{"formula": "Pca2_1 Hf₀.₅Zr₀.₅O₂ (101) slab in vacuum (8 cation layers)", "case": "P ∥ c, alternating Hf/Zr planes, 1×2 cell, 3 adsorbed F⁻ (+ face) and 3 O → F (− face) per 74 Å²", "xc": "one-shot HSE06 on r2SCAN+rVV10 orbitals and geometries", "remark": "not checked against measurements; the k-mesh can miss a band edge", "electron affinity (from the bulk band edge, polarization's positive face) [eV]": 2.62, "electron affinity (from the bulk band edge, polarization's negative face) [eV]": 2.31}
{"formula": "isolated slab with 16 metal-atom layers built from bulk P21/c HfO₂ in the (011) orientation", "case": "bare surfaces", "xc": "r2SCAN+rVV10", "remark": "not checked against measurements; the k-mesh can miss a band edge", "electron affinity (from the bulk band edge, mean of both faces) [eV]": 1.80}